Calculations on the conversion of surface-bound HCOOH to surface-bound COOH and one H adatom on Ru(10-15) with acac preadsorbed at an areal density of 1.8 nm⁻² (1.69 nm² cell, acac: acetylacetonate) with RPBE//rev-vdW-DF2 (remark: the clean surface was searched harder than the layer; the saddle is mainly another motion than the bond's breaking; the clean surface's value is doubtful; the clean surface's cell may differ in width) yield a change in apparent activation energy relative to the clean surface, both measured from the gas phase of 0.16 eV.